According to DFT (LDA), IrGe [Pnma] has a DOS within ~0.2 eV of E_F of 0.542 states/eV per atom.